Calculated properties

According to r2SCAN+rVV10, Ti-doped t-ZrO2 (P42/nmc, 3.12% Ti on cation sites) (fully relaxed, single Zr31TiO64 SQS) (remark: this method missed its lab check) has a mean static k value at fixed strain of 48.0, a smallest principal component of the clamped static dielectric tensor of 18.7, a middle principal static relative permittivity at fixed strain of 62.1 and a largest principal static dielectric constant at fixed strain of 63.1.
According to LAK on r2SCAN geometries, an O atom (bonded to 1 Ga and 2 Zn; 3.90 Å from the defect) at an O vacancy (charge +2; the missing O was bonded to 1 In and 3 Zn; nearest metals In at 2.2 Å, Zn at 2.3 Å, Zn at 2.4 Å, Zn at 2.5 Å and Ga at 3.6 Å) in low-density a-InGaZnO4 (ρ = 5.24 g/cm³) (remark: such values missed their lab check; a learned potential made the glass; includes a lasting rearrangement of the glass) has a NQCC C_Q for ¹⁷O of 3.90 MHz.
According to ωB97M-V//ωB97X-D3(BJ), gaseous Nb(SH)2⁺ (cation of: bis(sulfanyl)niobium) has a ground-state spin multiplicity (2S + 1) of 3.
At the r2SCAN+rVV10 level, an unsupported 3-cation-layer (001) slab cleaved from ferroelectric o-HfO2 (Pca21) (spontaneous polarization along c, positive termination gains 1 F⁻ and negative termination has 1 O swapped for F, both per 26 Å²) (remark: not checked against measurements) shows a CN_eff (cation layer 1 from the polarization's positive face) of 5.5, a CN_eff (cation layer 2 from the polarization's positive face) of 6.9 and a CN_eff (cation layer 3 from the polarization's positive face) of 5.7.
According to DD-r2SCAN, the vacancy-Zn pair (V_N–Zn_Al) in wurtzite aluminum nitride (energetically preferred configuration in each charge state) (remark: not checked against measurements) has a relaxation volume of the defect with charge 0 of 1.0 Å³, a slope of the defect formation energy versus biaxial strain in the (001) plane (tensile positive) for charge state 0 of -9 meV/%, a strain derivative of the defect formation energy for uniaxial stress along [100] (tensile strain positive), charge state 0, minimum over defect orientations of -11 meV/% and a strain derivative of the defect formation energy for uniaxial stress along [100] (tensile strain positive), charge state 0, maximum over defect orientations of 1 meV/%.
At the r2SCAN+rVV10 level, an unsupported (112) nanosheet comprising 8 cationic layers of t-ZrO2 (P42/nmc) (top and bottom surfaces each with 1 O swapped for as many NH per 37 Å², Miller indices of the 3.6 × 3.6 × 5.2 Å cell) (remark: not checked against measurements; it may have no barrier to the lower form; only metastable) shows a CN_eff (cation layer 1 from the surface, two-face average) of 5.4, a CN_eff (cation layer 2 from the surface, two-face average) of 6.1, a CN_eff (cation layer 3 from the surface, two-face average) of 7.0 and a CN_eff (cation layer 4 from the surface, two-face average) of 6.65.
At the harmonic transition-state theory on optB88-vdW//rev-vdW-DF2 level, the reaction SiClCH2CHCH2* → CH2CHCH2* + SiCl* on Ni/Si-terminated NiSi(111) (remark: the same calculation in rev-vdW-DF2 missed its lab check on barriers; the surface itself rearranges) shows a log10 of the forward rate constant in s⁻¹ at 200 °C of 3.7, a log10 of the forward rate constant in s⁻¹ at 300 °C of 5.5 and a log10 of the forward rate constant in s⁻¹ at 400 °C of 6.8.
At the scalar-relativistic CCSD(T) level, an isolated system of one neutral chlorine atom and one neutral hafnium atom (vs. E_cm, classical scattering on the repulsive part of V(r), lowest state found) (remark: not checked against measurements) shows a σ_MT(E = 100 eV) of 4.16 Å², a σ_MT(E = 300 eV) of 2.54 Å² and a σ_MT(E = 1000 eV) of 1.34 Å².